We ran PBEsol on Hf3Mo (Immm) (on the lattice of Ti3Mo) and found that its electronic density of states near the Fermi level (within about 0.2 eV) is 1.025 states/eV per atom and its mean Fermi speed is 4.455 10⁵ m/s.

When V6Pd2CuAu (No. 38) ([001] axis strained by -3%, remaining dimensions unchanged) is calculated with PBEsol, the electronic density of states near the Fermi level (within about 0.2 eV) is 0.830 states/eV per atom, the E(ε) − E(0) is 9.161 meV per atom and the uniaxial stress (tension positive) is -7.778 GPa.

We ran LDA on Sr2RhAg (No. 123) (remark: doubtful) and found that its electronic density of states near the Fermi level (within about 0.2 eV) is 0.267 states/eV per atom.

When niobium monophosphide (No. 160) is calculated with AM05, the electronic density of states near the Fermi level (within about 0.2 eV) is 0.634 states/eV per atom and the mean Fermi speed is 3.771 10⁵ m/s.

When Mn2SnS4 (No. 65) (applied [010]–[100] shear of +0.75%) is calculated with PBEsol, the electronic density of states near the Fermi level (within about 0.2 eV) is 0.121 states/eV per atom, the largest atomic spin magnetic moment is 4.105 μ_B, the E(ε) − E(0) is 0.122 meV per atom and the shear stress is 0.278 GPa.

When ordered Zr0.5Ti0.5WSi (No. 99) is calculated with revTPSS, the electronic density of states near the Fermi level (within about 0.2 eV) is 0.626 states/eV per atom.

We ran r2SCAN on PbSi3Ge4 (No. 160) (-2.25% isotropic strain within the (0001) plane) and found that its electronic density of states near the Fermi level (within about 0.2 eV) is 0.155 states/eV per atom, its E(ε) − E(0) is 10.84 meV per atom and its avg. in-plane stress (+ = tension) is -3.476 GPa.

We ran r²SCAN+rVV10 on α-ThSi2-type lanthanum digermanide and found that its electronic density of states near the Fermi level (within about 0.2 eV) is 0.368 states/eV per atom.

When Cu5SnSb (No. 123) is calculated with PBEsol, the electronic density of states near the Fermi level (within about 0.2 eV) is 0.284 states/eV per atom.

When ordered Sn0.5Ge1.5C (No. 156) (at 7.5 GPa) is calculated with rSCAN, the electronic density of states near the Fermi level (within about 0.2 eV) is 0.132 states/eV per atom.

We ran MS2 on TiPtZn (No. 164) and found that its electronic density of states near the Fermi level (within about 0.2 eV) is 0.364 states/eV per atom.

When Hf2Nb2Ga (No. 139) is calculated with LDA, the electronic density of states near the Fermi level (within about 0.2 eV) is 0.925 states/eV per atom.

When TiNbFe (No. 74) is calculated with PBEsol+SOC, the electronic density of states near the Fermi level (within about 0.2 eV) is 0.951 states/eV per atom.

We ran optPBE-vdW on Hf2Ir (No. 139) and found that its electronic density of states near the Fermi level (within about 0.2 eV) is 0.665 states/eV per atom and its mean Fermi speed is 3.963 10⁵ m/s.

When A15 Ta3Sn (-3.6% biaxial strain parallel to (001), zero out-of-plane strain) is calculated with HSE12s, the electronic density of states near the Fermi level (within about 0.2 eV) is 0.798 states/eV per atom, the E(ε) − E(0) is 78.26 meV per atom and the avg. in-plane stress (+ = tension) is -20.27 GPa.

When Ta3Mo4 (No. 166) is calculated with r2SCAN, the electronic density of states near the Fermi level (within about 0.2 eV) is 0.460 states/eV per atom.

We ran WC on BaRuIrAs2 (No. 119) and found that its electronic density of states near the Fermi level (within about 0.2 eV) is 0.469 states/eV per atom.

We ran WC on Ge5Si2C (No. 156) (+0.75% strain applied along the [11-20] axis) and found that its electronic density of states near the Fermi level (within about 0.2 eV) is 0.084 states/eV per atom.

We ran HSE06 on FeSi-type PdAl (applied [110]–[001] shear of +1.5%) and found that its electronic density of states near the Fermi level (within about 0.2 eV) is 0.209 states/eV per atom, its E(ε) − E(0) is 0.818 meV per atom and its shear stress is 1.170 GPa.

We ran LDA on SrHg (No. 221) and found that its electronic density of states near the Fermi level (within about 0.2 eV) is 0.612 states/eV per atom and its mean Fermi speed is 6.435 10⁵ m/s.

When Co2Fe3 (No. 12) (-2.4% isotropic strain within the (001) plane) is calculated with LDA, the electronic density of states near the Fermi level (within about 0.2 eV) is 0.749 states/eV per atom, the near-EF spin polarization is -59.95 % and the largest atomic spin magnetic moment is 2.651 μ_B.

We ran HSE06 on TiNi2 (Cmcm) (+2% uniaxial strain along [010]) (remark: doubtful: the average over energy may be far from the value at the Fermi level itself, and can even change the other way) and found that its electronic density of states near the Fermi level (within about 0.2 eV) is 0.562 states/eV per atom.

We ran HSEsol+SOC on AlNiCu4 (No. 123) and found that its electronic density of states near the Fermi level (within about 0.2 eV) is 0.267 states/eV per atom.

When Sc2RuAg2 (No. 139) is calculated with PBEsol, the electronic density of states near the Fermi level (within about 0.2 eV) is 0.449 states/eV per atom, the Voigt–Reuss–Hill shear modulus is 51.51 GPa, the isotropic Young's modulus in the Voigt–Reuss–Hill (VRH) scheme is 135.5 GPa, the single-crystal elastic constant C11 is 194.9 GPa, the single-crystal elastic constant C12 is 88.94 GPa and the single-crystal elastic constant C13 is 95.67 GPa.